DFT results

Q: What does MACE-MPA-0 (machine-learned potential) give for hexagonal Ag1 In2 Ni3 (space group P-6m2)?
A: The shear modulus (Hill average) is 40.82 GPa, the Young's modulus (Hill average) is 106.5 GPa, the elastic constant C11 is 166.4 GPa, the elastic constant C12 is 79.10 GPa, the elastic constant C13 is 42.29 GPa and the elastic constant C33 is 163.5 GPa.

Q: What does PBE give for alpha-Zr (space group P63/mmc) (at 6 GPa)?
A: The resistivity times mean free path, ρλ (in the basal plane) is 13.04 10⁻¹⁶ Ω m² and the resistivity times mean free path, ρλ (along c) is 8.321 10⁻¹⁶ Ω m².

Q: What does PBEsol+D3 give for CdZnSe2 (space group P-4m2)?
A: The volume is 24.3 Å³ per atom.

Q: What does PBEsol give for TaNbN2 (space group Pmm2)?
A: The elastic Debye temperature is 680.4 K.